DFT results

compound & system & functional & remark & core-level C 1s binding energy (from the vacuum level of the adsorbate-free surface, calibrated to one measured line) [eV] \\
\hline
amorphous SiO2 with 4.1 OH per nm² & C atom (in C8H18MoN2; bonded to N and 3 C; C-N 1.44 Å, C-C 1.53 Å) of the adsorbed product of the step O-H* + O-Mo(NtBu)2(NMe2)* → (O)2Mo(NtBu)2* + HNMe2 (earlier: Mo(NtBu)2(NMe2)2 binds at O-H and loses NMe2 as HNMe2), coverage 0.69 per nm² & HSE06 ΔSCF on r²SCAN+rVV10 geometries & its lab check passed, but had no case like this; one small patch, and a learned potential made the glass; the surface is metastable, as it has a lower form; the product may have lower forms & 291.83 \\